DFT results

Calculations on tricarbonyl(trimethylenemethane)ruthenium adsorbed on a full inhibitor layer of butyltrihydroxysilane (bound by Si(nBu)(OH)3 → SiC4H11O3* + H*; 2.8 per nm²), less one molecule per cell, on methyl-terminated amorphous SiO₂ with residual OH (2.8 Si-CH₃ and 1.4 OH per nm²), a model of SiOCH (A = 1.45 nm² per cell) with ωB97M-V//r2SCAN+rVV10 (remark: not checked against measurements; one patch of a glass that a learned potential made; the slab may have a lower form) yield a non-dissociative adsorption energy (negative if bound) of -0.85 eV. With r2SCAN with HSE06 band edges, we obtain for the Er_Al defect in aluminum nitride AlN (Δμi = 0 for all elements, relative to the elemental phases) (remark: not converged with the cell's size; the guest's 4f shell is frozen; not checked against measurements) a formation energy for EF in the middle of the band gap of 1.30 eV and an energetically most favorable charge state, Fermi level halfway between VBM and CBM of 0.00 e.